tetragonal PdZrGe2 (P4/nmm) by DFT-r2SCAN -> atomic volume 17.3 A^3/atom